According to transition-state theory on optB88-vdW//r2SCAN+rVV10 (no better than guessing on published processes), the initial uptake of Mo(C6H6)2 after the inhibitor acetic acid (100 Pa; a full layer wherever it stays) on bare TiN(100) against amorphous SiO2 terminated by 4.1 OH per nm² (p_precursor = 10 Pa) (remark: r2SCAN+rVV10 missed its lab check on sticking probabilities; first steps on ideal surfaces, not a film's selectivity; one patch of a glass that a learned potential made; the slab has a lower form; this approach missed its lab check on selectivity; uptake on SiO2 is rough; uptake on TiN(100) is rough) has a log10 of the uptake rate on TiN(100) over that on SiO2 (150 °C) of -23.2.